Calculated properties

PBE0-D3(BJ)//ωB97X-D3(BJ) run on the gas-phase dissociative electron attachment e⁻ + Ga(NMe2)3 → Ga(NMe2)2 + NMe2⁻ (remark: not checked against measurements) finished: thermochemical threshold Eth(0 K) = 2.60 eV
CCSD(T)//ωB97X-D3(BJ) run on gas-phase ion-pair formation e⁻ + CF2=CFCH=CH2 → C2F3⁻ + C2H3⁺ + e⁻, parent molecule: 1,1,2-trifluoro-1,3-butadiene (remark: not checked against measurements) finished: thermochemical threshold Eth(0 K) = 11.57 eV
CCSD(T)//ωB97X-D3(BJ) run on GeF₂⁻ formation by electron attachment to gas-phase GeHF₂ with loss of a neutral hydrogen atom (remark: not checked against measurements) finished: thermochemical threshold Eth(0 K) = 0.29 eV
B2GP-PLYP-D3(BJ)//ωB97X-D3(BJ) run on gas-phase dissociative ionization e⁻ + Ti(OMe)3(SMe) → Ti(OMe)3⁺ + SMe + 2 e⁻ (remark: not checked against measurements) finished: thermochemical threshold Eth(0 K) = 9.46 eV
CCSD(T)//ωB97X-D3(BJ) run on the gas-phase dissociative ionization e⁻ + V(O)Me → VMe + O⁺ + 2 e⁻ (remark: not checked against measurements; some of this molecule's thresholds have a large triples correction) finished: thermochemical threshold Eth(0 K) = 20.23 eV
CCSD(T)//ωB97X-D3(BJ) run on gas-phase ion-pair formation e⁻ + nBuSH → nBu⁺ (rearranged) + SH⁻ + e⁻, parent molecule: 1-butanethiol (remark: not checked against measurements) finished: thermochemical threshold Eth(0 K) = 8.01 eV
ωB97M-V//ωB97X-D3(BJ) run on gas-phase dissociative electron attachment e⁻ + InMe(SH) → InMe + SH⁻ (remark: not checked against measurements) finished: thermochemical threshold Eth(0 K) = -0.44 eV
B2GP-PLYP-D3(BJ)//ωB97X-D3(BJ) run on gas-phase ion-pair formation e⁻ + BMe2(NCO) → BMe(NCO)⁺ + CH3⁻ + e⁻ (remark: not checked against measurements) finished: thermochemical threshold Eth(0 K) = 10.54 eV
r²SCAN-D4//ωB97X-D3(BJ) run on gas-phase ion-pair formation e⁻ + TaCl(OMe) → TaCl⁻ + OCH3⁺ (rearranged) + e⁻ (remark: not checked against measurements; a ground state's spin is unsure) finished: thermochemical threshold Eth(0 K) = 11.74 eV
ωB97M-V//ωB97X-D3(BJ) run on gas-phase dissociative ionization e⁻ + Ti(MeCp)Cl3 → Ti(MeCp)Cl2⁺ + Cl + 2 e⁻ (remark: not checked against measurements) finished: thermochemical threshold Eth(0 K) = 11.18 eV
r²SCAN-D4//ωB97X-D3(BJ) run on gas-phase DEA pathway of Hf(NCO)₃ with Hf(NCO)₂⁻ as the ionic fragment and NCO as the neutral fragment (remark: not checked against measurements) finished: thermochemical threshold Eth(0 K) = 4.26 eV
r²SCAN-D4//ωB97X-D3(BJ) run on polar dissociation of an isolated GaHCl molecule to GaCl⁺ and H⁻ by electron impact (remark: not checked against measurements) finished: thermochemical threshold Eth(0 K) = 10.27 eV